At the AMSET without the carriers' screening of phonons (r2SCAN's bands fitted to HSE06's, with spin-orbit coupling) level, As2 P6 Sr5 (C2/m) (temperature: 600, bands: hse06, carriers: holes, doping: 19) shows a hole mobility at 600 K (AMSET) of 5 cm²/(V s), an AMSET hole mobility along the second-best axis at 600 K of 5 cm²/(V s), a polar optical phonon (POP) fraction of intrinsic hole scattering at 600 K of 95 %, a polar optical phonon scattering rate of holes in the pure crystal at 600 K of 251.6 per ps, an AMSET carrier mobility at a p-type doping level of 10¹⁹ cm⁻³ and T = 600 K of 5 cm²/(V s) and an AMSET-predicted p-type electrical conductivity at a carrier density of 10¹⁹ cm⁻³ and T = 600 K of 7 S/cm.
According to AMSET without the carriers' screening of phonons (r2SCAN's bands fitted to HSE06's, with spin-orbit coupling), Ba1 Nb8 O14 (Pbam) has a hole mobility at 600 K (AMSET) of 1 cm²/(V s), a maximum p-type power factor at 600 K from AMSET of 3.2 μW/(cm K²), a p-type Seebeck coefficient S (10¹⁹ cm⁻³, 600 K, AMSET) of 561 μV/K, a peak p-type ZT at 600 K with an assumed lattice thermal conductivity of 0.19, an AMSET hole mobility along the second-best axis at 600 K of 1 cm²/(V s) and a polar optical phonon scattering rate of holes in the pure crystal at 600 K of 193.1 per ps.
At the AMSET without the carriers' screening of phonons (r2SCAN's bands fitted to HSE06's, with spin-orbit coupling) level, chalcopyrite CuGaTe2 (temperature: 600, bands: hse06, carriers: holes, doping: 19) shows a hole mobility at 600 K (AMSET) of 107 cm²/(V s), an AMSET hole mobility along the second-best axis at 600 K of 105 cm²/(V s), a polar optical phonon (POP) fraction of intrinsic hole scattering at 600 K of 90 %, a polar optical phonon scattering rate of holes in the pure crystal at 600 K of 32.5 per ps, an AMSET carrier mobility at a p-type doping level of 10¹⁹ cm⁻³ and T = 600 K of 76 cm²/(V s) and an AMSET-predicted p-type electrical conductivity at a carrier density of 10¹⁹ cm⁻³ and T = 600 K of 122 S/cm.
According to AMSET without the carriers' screening of phonons (r2SCAN's bands fitted to HSE06's, with spin-orbit coupling), HfSnTe4 (Cmc21) has a hole mobility at 600 K (AMSET) of 67 cm²/(V s), a maximum p-type power factor at 600 K from AMSET of 10.7 μW/(cm K²), a p-type Seebeck coefficient S (10¹⁹ cm⁻³, 600 K, AMSET) of 264 μV/K, a peak p-type ZT at 600 K with an assumed lattice thermal conductivity of 0.44, an AMSET hole mobility along the second-best axis at 600 K of 64 cm²/(V s) and a polar optical phonon scattering rate of holes in the pure crystal at 600 K of 63.0 per ps.
At the AMSET without the carriers' screening of phonons (r2SCAN's bands fitted to HSE06's, with spin-orbit coupling) level, Hf2 N2 S1 (Immm) shows a hole mobility at 600 K (AMSET) of 19 cm²/(V s), a maximum p-type power factor at 600 K from AMSET of 5.6 μW/(cm K²), a p-type Seebeck coefficient S (10¹⁹ cm⁻³, 600 K, AMSET) of 330 μV/K, a peak p-type ZT at 600 K with an assumed lattice thermal conductivity of 0.27, an AMSET hole mobility along the second-best axis at 600 K of 27 cm²/(V s) and a polar optical phonon scattering rate of holes in the pure crystal at 600 K of 156.7 per ps.
At the AMSET without the carriers' screening of phonons (r2SCAN's bands fitted to HSE06's, with spin-orbit coupling) level, Hf1 Te3 Tl2 (P21/m) (temperature: 600, bands: hse06, carriers: holes, doping: 19) shows a hole mobility at 600 K (AMSET) of 35 cm²/(V s), an AMSET hole mobility along the second-best axis at 600 K of 28 cm²/(V s), a polar optical phonon (POP) fraction of intrinsic hole scattering at 600 K of 97 %, a polar optical phonon scattering rate of holes in the pure crystal at 600 K of 139.6 per ps, an AMSET carrier mobility at a p-type doping level of 10¹⁹ cm⁻³ and T = 600 K of 34 cm²/(V s) and an AMSET-predicted p-type electrical conductivity at a carrier density of 10¹⁹ cm⁻³ and T = 600 K of 62 S/cm.
According to AMSET without the carriers' screening of phonons (r2SCAN's bands fitted to HSE06's, with spin-orbit coupling), stannite Cu2ZnSiTe4 (I-42m) has a hole mobility at 600 K (AMSET) of 111 cm²/(V s), a maximum p-type power factor at 600 K from AMSET of 29.6 μW/(cm K²), a p-type Seebeck coefficient S (10¹⁹ cm⁻³, 600 K, AMSET) of 349 μV/K, a peak p-type ZT at 600 K with an assumed lattice thermal conductivity of 0.98, an AMSET hole mobility along the second-best axis at 600 K of 109 cm²/(V s) and a polar optical phonon scattering rate of holes in the pure crystal at 600 K of 30.0 per ps.
According to AMSET without the carriers' screening of phonons (r2SCAN's bands fitted to HSE06's, without spin-orbit coupling), Ba2InO3I (P4/nmm) (temperature: 600, bands: hse06, carriers: holes, doping: 19) has a hole mobility at 600 K (AMSET) of 2 cm²/(V s), an AMSET hole mobility along the second-best axis at 600 K of 2 cm²/(V s), a polar optical phonon (POP) fraction of intrinsic hole scattering at 600 K of 97 %, a polar optical phonon scattering rate of holes in the pure crystal at 600 K of 711.3 per ps, an AMSET carrier mobility at a p-type doping level of 10¹⁹ cm⁻³ and T = 600 K of 1 cm²/(V s) and an AMSET-predicted p-type electrical conductivity at a carrier density of 10¹⁹ cm⁻³ and T = 600 K of 2 S/cm.